Simulation summary

According to PBEsol, Mg2SiO4 (Fd-3m) has a unit cell dimension a of 8.098 angstrom, a density of 3.519 g/cm^3, a nearest-neighbor distance averaged over all atoms of 1.791 angstrom and a Si–neighbour distance averaged over the 4 closest atoms of 1.680 angstrom. Experiment gives it a = 8.071 Å (ringwoodite) and a density of 3.563 g/cm³ (γ (ringwoodite), 298 K). According to r2SCAN+SOC, a (11-20)-oriented surface of ordered CuTe0.5Se0.5 (P-6m2) (10.1 Å thick film) has a density of states within about 0.2 eV of the Fermi energy of 0.549 states/eV per atom. According to PBEsol, chalcopyrite ZnSnP2 has a ΔEf of -0.19 eV atom⁻¹. In experiments on ZnSnP2 (I-42d), the formation enthalpy is -86.6 kJ/mol. At the PBE level, Ba3Sr3Pb2SO (I-42m) shows a density of 5.274 g/cm^3, a nearest-neighbor distance averaged over all atoms of 2.950 angstrom, a unit cell dimension a of 7.968 angstrom, a cell parameter along the c axis of 22.56 angstrom, an O–neighbour distance averaged over the 6 closest atoms of 2.697 angstrom and a S–neighbour distance averaged over the 6 closest atoms of 2.941 angstrom. At the HSE06@PBE level, a (10-10)-oriented surface of alpha-quartz SiO2 (7.2 Å thick film) shows a computed VBM–CBM gap of 3.90 eV. Measurements on bulk SiO2 (quartz, P3121) find a band gap of 9.0 eV (approximate). At the MACE-MPA-0 (machine-learned potential) level, ordered Al0.75In0.25N (Cm) shows a ΔEf of -1.02 eV atom⁻¹. According to PBE, a (111) film of Sc3Al (about 10 Å thick) has a WF of 3.80 eV. At the HSE06 level, barium titanium tin oxide (Ba2TiSnO6) (Fm-3m) shows a computed max. energy gap near EF of 4.883 eV and a computed HOMO-LUMO gap of 4.883 eV.